With PBEsol, we obtain for Ba2Sr2SiGe [P-4m2] a shear modulus (Hill average) of 12.42 GPa, a Young's modulus (Hill average) of 31.95 GPa, an elastic constant C11 of 40.34 GPa, an elastic constant C12 of 22.44 GPa, an elastic constant C13 of 11.67 GPa and an elastic constant C33 of 52.00 GPa.
With SevenNet-0 (machine-learned potential), we obtain for LaPtSbO6 [P-31m] a shear modulus (Hill average) of 36.20 GPa, a Young's modulus (Hill average) of 97.59 GPa, a highest zone-centre vibration of the computed cell of 635.3 cm⁻¹, an energy relative to the P312 order of 22.18 meV/atom, a Poisson's ratio (Hill average) of 0.348 and a longitudinal speed of sound in a polycrystal of 4.700 km/s.